Calculated properties

## ZnO [P63mc], Cd substituting for Zn at a prismatic stacking fault (PSF) on (11-20), displacement vector 1/2[1-101], charge state 0
HSE06 on r2SCAN geometries results
remark: not checked against measurements
E_seg at the site nearest the fault plane, negative for binding: -0.115 eV

## GaAs [F-43m], Ge substituting for Ga at the (111) coherent twin boundary, rotational twin, defect charge q = +1
r2SCAN (VASP) results
remark: not checked against measurements; uncertain by about 0.005 eV from the potential step across the fault
dopant segregation energy at the site closest to the fault plane, taken from the side of the polar fault with the lower dopant energy, negative values meaning segregation is favored: -0.007 eV
minimum segregation energy over sites near the planar fault, for the side of the polar fault on which the defect has the lower energy, negative if bound to the fault: -0.008 eV

## WSi2 [I4/mmm], Mo substituting for W at the (110) stacking fault, one half-crystal displaced by 1/4[1-11] relative to the other
PBEsol on r2SCAN geometries results
remark: not checked against measurements
E_seg at the site nearest the fault plane, negative for binding: -0.065 eV

## Al [Fm-3m], P_Al at the (111) intrinsic stacking fault
RPBE on rescaled r2SCAN geometries (VASP) results
remark: not checked against measurements
E_seg at the site nearest the fault plane, negative for binding: -0.088 eV

## Ag [Fm-3m], Zr substituting for Ag at the unstable stacking fault for 1/6[11-2] slip on (111)
RPBE on r2SCAN geometries results
remark: not checked against measurements
E_seg at the site nearest the fault plane, negative for binding: 0.013 eV
segregation energy at the lowest-energy site near the fault (negative = bound): 0.000 eV

## C [Fd-3m], Hf_C at the (111) intrinsic stacking fault, charge state 0
r2SCAN (VASP) results
remark: not checked against measurements
E_seg at the site nearest the fault plane, negative for binding: -1.038 eV
Δγ per 1% of sites (dilute random solution estimate): -41.3 mJ/m²

## Pt [Fm-3m], Ca on Pt's site at the intrinsic stacking fault on (111)
PBEsol on r2SCAN geometries results
remark: not checked against measurements
E_seg at the site nearest the fault plane, negative for binding: -0.205 eV

## InAs [F-43m], sodium interstitial at a coherent twin boundary (CTB) lying on (111), rotational twin, defect charge q = +1
r2SCAN meta-GGA results
remark: not checked against measurements
minimum segregation energy over sites in the planar fault, for the side of the polar fault on which the defect has the lower energy, negative if bound to the fault: -0.266 eV